According to r2SCAN+rVV10, tetragonal In2CuAgTe4 in I-42m has a u<sub>rms</sub> of Te along c at 298 K of 0.119 Å and a root-mean-square displacement of tellurium perpendicular to the c axis at 298 K of 0.124 Å.
At the r2SCAN level, alpha-AlF<sub>3</sub> shows a u<sub>rms</sub> of Al along c at 298 K of 0.061 Å, a root-mean-square displacement of aluminum perpendicular to the c axis at 298 K of 0.063 Å, a u<sub>rms</sub> of F along c at 298 K of 0.088 Å and a root-mean-square displacement of fluorine perpendicular to the c axis at 298 K of 0.086 Å.
At the r2SCAN level, CuMg<sub>2</sub>As<sub>2</sub>O<sub>8</sub> in P-1 shows a r.m.s. amplitude of vibration of arsenic parallel to the a axis at 298 K of 0.066 Å, a r.m.s. amplitude of vibration of arsenic parallel to the b axis at 298 K of 0.072 Å, a u<sub>rms</sub> of As along c at 298 K of 0.072 Å, a r.m.s. amplitude of vibration of oxygen parallel to the a axis at 298 K of 0.090 Å, a r.m.s. amplitude of vibration of oxygen parallel to the b axis at 298 K of 0.092 Å and a u<sub>rms</sub> of O along c at 298 K of 0.098 Å.
According to r2SCAN, YZnAsO in P4/nmm has a u<sub>rms</sub> of Y along c at 298 K of 0.084 Å, a root-mean-square displacement of yttrium perpendicular to the c axis at 298 K of 0.077 Å, a u<sub>rms</sub> of Zn along c at 298 K of 0.121 Å, a root-mean-square displacement of zinc perpendicular to the c axis at 298 K of 0.101 Å, a u<sub>rms</sub> of As along c at 298 K of 0.091 Å and a root-mean-square displacement of arsenic perpendicular to the c axis at 298 K of 0.097 Å.
At the r2SCAN+U level, MnCaO<sub>3</sub> in R-3 shows a u<sub>rms</sub> of Ca along c at 298 K of 0.082 Å, a root-mean-square displacement of calcium perpendicular to the c axis at 298 K of 0.085 Å, a u<sub>rms</sub> of Mn along c at 298 K of 0.062 Å, a root-mean-square displacement of manganese perpendicular to the c axis at 298 K of 0.060 Å, a u<sub>rms</sub> of O along c at 298 K of 0.082 Å and a root-mean-square displacement of oxygen perpendicular to the c axis at 298 K of 0.084 Å.
According to r2SCAN, NbO2 in I41/a has a u<sub>rms</sub> of Nb along c at 298 K of 0.057 Å, a root-mean-square displacement of niobium perpendicular to the c axis at 298 K of 0.058 Å, a u<sub>rms</sub> of O along c at 298 K of 0.074 Å and a root-mean-square displacement of oxygen perpendicular to the c axis at 298 K of 0.080 Å.
At the r2SCAN level, SrLaCuS3 in Pnma shows a r.m.s. amplitude of vibration of strontium parallel to the a axis at 298 K of 0.099 Å, a r.m.s. amplitude of vibration of strontium parallel to the b axis at 298 K of 0.089 Å, a u<sub>rms</sub> of Sr along c at 298 K of 0.096 Å, a r.m.s. amplitude of vibration of lanthanum parallel to the a axis at 298 K of 0.085 Å, a r.m.s. amplitude of vibration of lanthanum parallel to the b axis at 298 K of 0.079 Å and a u<sub>rms</sub> of La along c at 298 K of 0.087 Å.
At the r2SCAN level, Fe<sub>2</sub>Sr<sub>2</sub>OSe<sub>2</sub>F<sub>2</sub> in I4/mmm shows a u<sub>rms</sub> of Se along c at 298 K of 0.088 Å, a root-mean-square displacement of selenium perpendicular to the c axis at 298 K of 0.090 Å, a u<sub>rms</sub> of F along c at 298 K of 0.107 Å and a root-mean-square displacement of fluorine perpendicular to the c axis at 298 K of 0.096 Å.
According to r2SCAN+rVV10, GaIrS3 in P21/m has a r.m.s. amplitude of vibration of gallium parallel to the a axis at 298 K of 0.078 Å, a r.m.s. amplitude of vibration of gallium parallel to the b axis at 298 K of 0.086 Å, a u<sub>rms</sub> of Ga along c at 298 K of 0.129 Å, a r.m.s. amplitude of vibration of iridium parallel to the a axis at 298 K of 0.065 Å, a r.m.s. amplitude of vibration of iridium parallel to the b axis at 298 K of 0.061 Å and a u<sub>rms</sub> of Ir along c at 298 K of 0.076 Å.
At the r2SCAN+rVV10 level, SnAu<sub>2</sub>Cs<sub>2</sub>S<sub>4</sub> in Fddd shows a r.m.s. amplitude of vibration of cesium parallel to the a axis at 298 K of 0.180 Å, a r.m.s. amplitude of vibration of cesium parallel to the b axis at 298 K of 0.164 Å, a u<sub>rms</sub> of Cs along c at 298 K of 0.158 Å, a r.m.s. amplitude of vibration of gold parallel to the a axis at 298 K of 0.126 Å, a r.m.s. amplitude of vibration of gold parallel to the b axis at 298 K of 0.150 Å and a u<sub>rms</sub> of Au along c at 298 K of 0.150 Å.
According to r2SCAN, tetragonal RhU2C2 in I4/mmm has a u<sub>rms</sub> of U along c at 298 K of 0.062 Å, a root-mean-square displacement of uranium perpendicular to the c axis at 298 K of 0.066 Å, a u<sub>rms</sub> of Rh along c at 298 K of 0.066 Å, a root-mean-square displacement of rhodium perpendicular to the c axis at 298 K of 0.099 Å, a u<sub>rms</sub> of C along c at 298 K of 0.074 Å and a root-mean-square displacement of carbon perpendicular to the c axis at 298 K of 0.089 Å.
According to r2SCAN, CuVP<sub>2</sub>O<sub>8</sub> in P2<sub>1</sub>/m has a r.m.s. amplitude of vibration of phosphorus parallel to the a axis at 298 K of 0.079 Å, a r.m.s. amplitude of vibration of phosphorus parallel to the b axis at 298 K of 0.068 Å, a u<sub>rms</sub> of P along c at 298 K of 0.066 Å, a r.m.s. amplitude of vibration of oxygen parallel to the a axis at 298 K of 0.092 Å, a r.m.s. amplitude of vibration of oxygen parallel to the b axis at 298 K of 0.090 Å and a u<sub>rms</sub> of O along c at 298 K of 0.087 Å.
At the r2SCAN level, LiBeN in P21/c shows a r.m.s. amplitude of vibration of lithium parallel to the a axis at 298 K of 0.100 Å, a r.m.s. amplitude of vibration of lithium parallel to the b axis at 298 K of 0.102 Å, a u<sub>rms</sub> of Li along c at 298 K of 0.104 Å, a r.m.s. amplitude of vibration of beryllium parallel to the a axis at 298 K of 0.080 Å, a r.m.s. amplitude of vibration of beryllium parallel to the b axis at 298 K of 0.074 Å and a u<sub>rms</sub> of Be along c at 298 K of 0.064 Å.
At the r2SCAN level, Ag<sub>5</sub>PO<sub>4</sub>Te in P4/nmm shows a u<sub>rms</sub> of Ag along c at 298 K of 0.133 Å, a root-mean-square displacement of silver perpendicular to the c axis at 298 K of 0.150 Å, a u<sub>rms</sub> of P along c at 298 K of 0.108 Å, a root-mean-square displacement of phosphorus perpendicular to the c axis at 298 K of 0.094 Å, a u<sub>rms</sub> of O along c at 298 K of 0.127 Å and a root-mean-square displacement of oxygen perpendicular to the c axis at 298 K of 0.114 Å.
According to r2SCAN, ErAgPb in P-62m has a u<sub>rms</sub> of Er along c at 298 K of 0.094 Å, a root-mean-square displacement of erbium perpendicular to the c axis at 298 K of 0.105 Å, a u<sub>rms</sub> of Ag along c at 298 K of 0.163 Å, a root-mean-square displacement of silver perpendicular to the c axis at 298 K of 0.118 Å, a u<sub>rms</sub> of Pb along c at 298 K of 0.096 Å and a root-mean-square displacement of lead perpendicular to the c axis at 298 K of 0.109 Å.
According to r2SCAN, Cu<sub>2</sub>TiP in I4<sub>1</sub>/amd has a u<sub>rms</sub> of Ti along c at 298 K of 0.062 Å, a root-mean-square displacement of titanium perpendicular to the c axis at 298 K of 0.069 Å, a u<sub>rms</sub> of Cu along c at 298 K of 0.079 Å, a root-mean-square displacement of copper perpendicular to the c axis at 298 K of 0.076 Å, a u<sub>rms</sub> of P along c at 298 K of 0.068 Å and a root-mean-square displacement of phosphorus perpendicular to the c axis at 298 K of 0.064 Å.
According to r2SCAN, InAg<sub>2</sub>BS<sub>4</sub> in I-4 has a u<sub>rms</sub> of Ag along c at 298 K of 0.167 Å, a root-mean-square displacement of silver perpendicular to the c axis at 298 K of 0.168 Å, a u<sub>rms</sub> of In along c at 298 K of 0.111 Å, a root-mean-square displacement of indium perpendicular to the c axis at 298 K of 0.112 Å, a u<sub>rms</sub> of B along c at 298 K of 0.102 Å and a root-mean-square displacement of boron perpendicular to the c axis at 298 K of 0.100 Å.
At the r2SCAN+rVV10 level, Ba2HOAt in C2/m shows a r.m.s. amplitude of vibration of hydrogen parallel to the a axis at 298 K of 0.179 Å, a r.m.s. amplitude of vibration of hydrogen parallel to the b axis at 298 K of 0.165 Å, a u<sub>rms</sub> of H along c at 298 K of 0.196 Å, a r.m.s. amplitude of vibration of astatine parallel to the a axis at 298 K of 0.161 Å, a r.m.s. amplitude of vibration of astatine parallel to the b axis at 298 K of 0.134 Å and a u<sub>rms</sub> of At along c at 298 K of 0.155 Å.
According to r2SCAN, InPdSr in Pnma has a r.m.s. amplitude of vibration of strontium parallel to the a axis at 298 K of 0.108 Å, a r.m.s. amplitude of vibration of strontium parallel to the b axis at 298 K of 0.111 Å, a u<sub>rms</sub> of Sr along c at 298 K of 0.105 Å, a r.m.s. amplitude of vibration of palladium parallel to the a axis at 298 K of 0.111 Å, a r.m.s. amplitude of vibration of palladium parallel to the b axis at 298 K of 0.110 Å and a u<sub>rms</sub> of Pd along c at 298 K of 0.115 Å.
At the r2SCAN level, MoIn<sub>2</sub>O<sub>6</sub> in P4<sub>2</sub>/mnm shows a u<sub>rms</sub> of In along c at 298 K of 0.060 Å, a root-mean-square displacement of indium perpendicular to the c axis at 298 K of 0.078 Å, a u<sub>rms</sub> of Mo along c at 298 K of 0.057 Å, a root-mean-square displacement of molybdenum perpendicular to the c axis at 298 K of 0.067 Å, a u<sub>rms</sub> of O along c at 298 K of 0.076 Å and a root-mean-square displacement of oxygen perpendicular to the c axis at 298 K of 0.086 Å.
According to r2SCAN+rVV10, SnPdSe<sub>3</sub> in C2/m has a r.m.s. amplitude of vibration of selenium parallel to the a axis at 298 K of 0.158 Å, a r.m.s. amplitude of vibration of selenium parallel to the b axis at 298 K of 0.101 Å and a u<sub>rms</sub> of Se along c at 298 K of 0.124 Å.
At the r2SCAN+U level, MnLiAsO<sub>4</sub> in Pnma shows a r.m.s. amplitude of vibration of arsenic parallel to the a axis at 298 K of 0.076 Å, a r.m.s. amplitude of vibration of arsenic parallel to the b axis at 298 K of 0.077 Å, a u<sub>rms</sub> of As along c at 298 K of 0.068 Å, a r.m.s. amplitude of vibration of oxygen parallel to the a axis at 298 K of 0.103 Å, a r.m.s. amplitude of vibration of oxygen parallel to the b axis at 298 K of 0.102 Å and a u<sub>rms</sub> of O along c at 298 K of 0.088 Å.
According to r2SCAN, ScBaSe<sub>2</sub>F in P4/mmm has a u<sub>rms</sub> of Ba along c at 298 K of 0.094 Å, a root-mean-square displacement of barium perpendicular to the c axis at 298 K of 0.123 Å, a u<sub>rms</sub> of Sc along c at 298 K of 0.073 Å, a root-mean-square displacement of scandium perpendicular to the c axis at 298 K of 0.085 Å, a u<sub>rms</sub> of Se along c at 298 K of 0.115 Å and a root-mean-square displacement of selenium perpendicular to the c axis at 298 K of 0.087 Å.
According to r2SCAN+U, TiMnCa<sub>2</sub>O<sub>6</sub> in P2<sub>1</sub>/c has a r.m.s. amplitude of vibration of calcium parallel to the a axis at 298 K of 0.078 Å, a r.m.s. amplitude of vibration of calcium parallel to the b axis at 298 K of 0.081 Å, a u<sub>rms</sub> of Ca along c at 298 K of 0.078 Å, a r.m.s. amplitude of vibration of manganese parallel to the a axis at 298 K of 0.051 Å, a r.m.s. amplitude of vibration of manganese parallel to the b axis at 298 K of 0.051 Å and a u<sub>rms</sub> of Mn along c at 298 K of 0.050 Å.
At the r2SCAN level, Li<sub>4</sub>ZnN<sub>6</sub>H<sub>12</sub> in C222<sub>1</sub> shows a r.m.s. amplitude of vibration of lithium parallel to the a axis at 298 K of 0.141 Å, a r.m.s. amplitude of vibration of lithium parallel to the b axis at 298 K of 0.127 Å, a u<sub>rms</sub> of Li along c at 298 K of 0.141 Å, a r.m.s. amplitude of vibration of zinc parallel to the a axis at 298 K of 0.136 Å, a r.m.s. amplitude of vibration of zinc parallel to the b axis at 298 K of 0.100 Å and a u<sub>rms</sub> of Zn along c at 298 K of 0.139 Å.
At the r2SCAN level, RuLi<sub>4</sub>H<sub>6</sub> in R-3c shows a u<sub>rms</sub> of Li along c at 298 K of 0.157 Å, a root-mean-square displacement of lithium perpendicular to the c axis at 298 K of 0.151 Å, a u<sub>rms</sub> of Ru along c at 298 K of 0.094 Å, a root-mean-square displacement of ruthenium perpendicular to the c axis at 298 K of 0.084 Å, a u<sub>rms</sub> of H along c at 298 K of 0.171 Å and a root-mean-square displacement of hydrogen perpendicular to the c axis at 298 K of 0.171 Å.
According to r2SCAN+U, CuCrP<sub>2</sub>O<sub>8</sub> in P2<sub>1</sub>/m has a r.m.s. amplitude of vibration of phosphorus parallel to the a axis at 298 K of 0.065 Å, a r.m.s. amplitude of vibration of phosphorus parallel to the b axis at 298 K of 0.065 Å, a u<sub>rms</sub> of P along c at 298 K of 0.059 Å, a r.m.s. amplitude of vibration of oxygen parallel to the a axis at 298 K of 0.079 Å, a r.m.s. amplitude of vibration of oxygen parallel to the b axis at 298 K of 0.084 Å and a u<sub>rms</sub> of O along c at 298 K of 0.078 Å.
According to r2SCAN, PdPrKO<sub>3</sub> in C2/m has a r.m.s. amplitude of vibration of palladium parallel to the a axis at 298 K of 0.063 Å, a r.m.s. amplitude of vibration of palladium parallel to the b axis at 298 K of 0.056 Å, a u<sub>rms</sub> of Pd along c at 298 K of 0.084 Å, a r.m.s. amplitude of vibration of oxygen parallel to the a axis at 298 K of 0.084 Å, a r.m.s. amplitude of vibration of oxygen parallel to the b axis at 298 K of 0.080 Å and a u<sub>rms</sub> of O along c at 298 K of 0.109 Å.
At the r2SCAN level, Cs2MgH4 in Pnma shows a r.m.s. amplitude of vibration of cesium parallel to the a axis at 298 K of 0.170 Å, a r.m.s. amplitude of vibration of cesium parallel to the b axis at 298 K of 0.181 Å, a u<sub>rms</sub> of Cs along c at 298 K of 0.185 Å, a r.m.s. amplitude of vibration of magnesium parallel to the a axis at 298 K of 0.151 Å, a r.m.s. amplitude of vibration of magnesium parallel to the b axis at 298 K of 0.155 Å and a u<sub>rms</sub> of Mg along c at 298 K of 0.151 Å.
According to r2SCAN, kyawthuite (BiSbO<sub>4</sub>) has a r.m.s. amplitude of vibration of oxygen parallel to the a axis at 298 K of 0.080 Å, a r.m.s. amplitude of vibration of oxygen parallel to the b axis at 298 K of 0.082 Å and a u<sub>rms</sub> of O along c at 298 K of 0.078 Å.
At the r2SCAN+rVV10 level, YPSe<sub>2</sub>S<sub>2</sub> in P-1 shows a r.m.s. amplitude of vibration of selenium parallel to the a axis at 298 K of 0.118 Å, a r.m.s. amplitude of vibration of selenium parallel to the b axis at 298 K of 0.126 Å, a u<sub>rms</sub> of Se along c at 298 K of 0.140 Å, a r.m.s. amplitude of vibration of sulfur parallel to the a axis at 298 K of 0.119 Å, a r.m.s. amplitude of vibration of sulfur parallel to the b axis at 298 K of 0.138 Å and a u<sub>rms</sub> of S along c at 298 K of 0.135 Å.
At the r2SCAN+U level, Mn<sub>2</sub>Mg<sub>3</sub>O<sub>8</sub> in Cmce shows a r.m.s. amplitude of vibration of oxygen parallel to the a axis at 298 K of 0.078 Å, a r.m.s. amplitude of vibration of oxygen parallel to the b axis at 298 K of 0.081 Å and a u<sub>rms</sub> of O along c at 298 K of 0.080 Å.